| Crystal | Symmetry | Functional | Total magnetic moment per atom [μB/atom] |
|---|---|---|---|
| orthorhombic Th₃Te₄ | Cmmm | DFT (r2SCAN) | 0.00 |